Computed values

r²SCAN predicts that PtAl2 (Fm-3m) (fluorite-type structure, in shear on (111) along [1-10], other stresses relaxed) (remark: past the first instability in r2SCAN) has a distance between the Al-Al neighbours that the load stretches most (at 10.5% shear strain) of 3.249 Å, a distance between the Al-Al neighbours that the load stretches most (at 11.4% shear strain) of 3.284 Å, a distance between the Al-Al neighbours that the load stretches most (at 12.2% shear strain) of 3.322 Å and a distance between the Al-Al neighbours that the load stretches most (at 14% shear strain) of 3.406 Å.